First-principles data

When gaseous ZrCp(NMe2)3 (name: (cyclopentadienyl)tris(dimethylamido)zirconium) is calculated with binary-encounter-Bethe (BEB) theory on Hartree-Fock orbitals with an ωB97M-V threshold (remark: not checked against measurements; Hartree-Fock's electronic state may differ from DFT's), the electron collisional ionisation rate coefficient in a Maxwellian plasma with kT_e = 2 eV is 1.6e-15 m³/s, the electron collisional ionisation rate coefficient in a Maxwellian plasma with kT_e = 3 eV is 1e-14 m³/s, the electron collisional ionisation rate coefficient in a Maxwellian plasma with kT_e = 5 eV is 5.5e-14 m³/s and the electron collisional ionisation rate coefficient in a Maxwellian plasma with kT_e = 10 eV is 2.7e-13 m³/s.

When the wet-etch step in which aqueous HF2⁻ breaks the Si-O bond of the SiO2 cluster model Si(OSiH3)2Cl-OSiH3 (3 additional explicit water molecules, 1 M etchant, associative mechanism) is calculated with r²SCAN-D4/SMD//B3LYP-D4 (remark: this method missed its lab check; in ωB97M-V/SMD it lies below a neighboring minimum, so is no barrier from that side), the TS2 free energy referenced to the free reactants (H-transfer step, T = 25 °C) is 25.8 kJ mol⁻¹.

When RuO4 adsorbed on a full inhibitor layer of CF3COOH (bound by CF3COOH + OH* → C2O2F3* + H2O; 3.4 per nm²), less one molecule per cell, on amorphous SiO2 with 4.1 OH per nm² (1.45 nm² cell, gas at 10 Pa) is calculated with transition-state theory on HSE06-D3(BJ)//r²SCAN+rVV10 (remark: not checked against measurements; one patch of a glass that a learned potential made; the slab has a lower form; with estimated vibrations), the log₁₀ of the equilibrium fractional surface coverage of the undissociated molecule at 250 °C, reactions excluded is -7.4.

When polar orthorhombic (Pca21) ZrO2 with Ti on 6.25% of the cation sites (stress-free, one quasi-random Zr30Ti2O64 cell) is calculated with r²SCAN+rVV10, the volume per cation is 33.62 Å^3 and the average anion off-centering along the polar direction, relative to the fluorite sites is 0.279 angstrom.

When the initial uptake of tetrakis(dimethylamido)zirconium after the inhibitor (dimethylamino)trimethylsilane (100 Pa; a layer with a one-molecule gap in each cell wherever it stays) on clean Cu(111) vs. amorphous SiO2 with 4.1 OH/nm² (partial pressure of the precursor: 10 Pa) is calculated with transition-state theory on r²SCAN+rVV10 (no better than guessing on published processes) (remark: this method missed its lab check on sticking probabilities; first steps on ideal surfaces, not a film's selectivity; one patch of a glass that a learned potential made; the slab has a lower form; this approach missed its lab check on selectivity; uptake on Cu(111) may be too high; uptake on SiO2 is rough), the base-10 logarithm of the uptake rate on Cu(111) relative to SiO2 at 150 °C is 3.8 and the base-10 logarithm of the uptake rate on Cu(111) relative to SiO2 at 250 °C is 4.8.

We ran r²SCAN+rVV10 on polar orthorhombic (Pca21) ZrO2 with uncompensated vacancies on 3.12% of the O sites (stress-free, Zr32O62 cell, uniform polarization reversal through the tetragonal structure) and found that its V/N_cation at the transition state is 33.89 Å^3 and its theoretical energy band gap (at the transition state) is 1.3 eV.

When the product complex of the gas-phase ligand exchange AlCl3 + Zn(C2H5)2 → Al(C2H5)Cl2 + Zn(C2H5)Cl (singlet) is calculated with ωB97X-D3(BJ), the Zn–Cl distance (bond formed in the reaction) is 2.32 angstrom and the Mayer bond order for the zinc–chlorine bond established in the course of the reaction is 0.56.

When a Ga atom (bonded to 4 O; to 5 O without the defect; 2.05 Å from the defect) at an O vacancy (charge +2; the missing O was bonded to 3 Ga; nearest metals Ga at 2.0 Å, Ga at 2.1 Å, Ga at 2.2 Å, Ga at 2.9 Å and Ga at 3.5 Å) in amorphous In-Ga-Zn oxide (In:Ga:Zn = 1:4:1) is calculated with r2SCAN (remark: such values missed their lab check; a learned potential made the glass; includes a lasting rearrangement of the glass; the sign means little, as η is near 1), the nuclear quadrupole coupling constant C_Q of ⁷¹Ga is 20.0 MHz and the EFG asymmetry parameter η is 0.93.

We ran PBEsol on zincblende AlN with 8.33% Sc cation substitution (fully relaxed Al44Sc4N48 supercell, one special quasi-random structure) and found that its a lattice parameter is 4.416 angstrom.

When the Mn–W pair (neutral atoms, isolated) (lowest electronic state found, head-on collision, vs. center-of-mass energy) is calculated with scalar-relativistic LDA (remark: not checked against measurements; lacks spin-orbit coupling, which matters here), the r_min(E = 1 eV) is 1.496 angstrom, the r_min(E = 3 eV) is 1.455 angstrom, the r_min(E = 10 eV) is 1.362 angstrom, the r_min(E = 30 eV) is 1.225 angstrom and the r_min(E = 100 eV) is 1.028 angstrom.

We ran CCSD(T)//ωB97X-D3(BJ) on gaseous SbMe2(iPr) (name: isopropyldimethylantimony) (remark: not checked against measurements) and found that its vertical IE is 8.20 eV and its IE_ad is 7.72 eV.

We ran CCSD(T)//PBE0-D3(BJ) on the gas-phase reaction MoCl5(hmds) → MoCl5 + hmds (hmds: bis(trimethylsilyl)amido) (remark: not checked against measurements) and found that its BDE at 298 K is 170.3 kJ mol⁻¹.

When monolayer GaSe-type AlTe on a polar monolayer of α-In2Se3 (1×1 on 1×1 cells, the polar layer strained to fit, the polar layer's dipole towards GaSe-type AlTe, which lies on its fourfold side) is calculated with HSE06 on r²SCAN+rVV10 geometries (remark: not checked against measurements), the VB maximum at 0.33 of the Γ-to-M segment (upper vacuum level set to zero) is -5.572 eV, the projected weight of the highest-energy valence band state on layer 1 from the bottom is 100 %, the projected weight of the highest-energy valence band state on layer 2 from the bottom is 0.00 %, the conduction band edge at Γ with respect to the vacuum level above the slab is -3.931 eV, the CBM weight on layer 1 from the bottom is 90 % and the CBM weight on layer 2 from the bottom is 10 %.

When substitutional carbon on the oxygen site (C_O) in bixbyite indium oxide (charge state -1, 1 unpaired electron, free-carrier scattering neglected) is calculated with HSE06 (partly with r²SCAN force constants) + T-matrix and Boltzmann transport (remark: the same calculation in r2SCAN missed its lab check on dopants that give free carriers; the defect's scattering is probably a little low; leaves out scattering by the defect's spin or reorientation; the change in the bonds probably reaches beyond the atoms calculated), the defect concentration for a 10% reduction in lattice thermal conductivity at 300 K is 1.1e+20 per cm³.

We ran HSE06 on the silicon self-interstitial (Si_i) in β-silicon nitride (μ_tot(q = 0) = 0 μB, μ_tot(q = -1) = 1 μB) (remark: the spin is unsure) and found that its transition level ε(0/1−) measured from the VBM is 4.03 eV and its transition level ε(0/1−) measured down from the CBM is 1.74 eV.

When scission of surface-bound CCHCH(O)CCC into surface-bound CCCCHO and CHC on Mo(110) is calculated with RPBE//rev-vdW-DF2 (remark: not checked against measurements), the reaction energy at infinite separation of the adsorbed species is -1.08 eV.